[HSE12s] MoWRe2S4Te4 in Cm (remark: doubtful: it includes the strain energy of another functional's geometry): energy of mixing from MoReS2Te2 and WReS2Te2 in the Cm structure = 0.848 meV/atom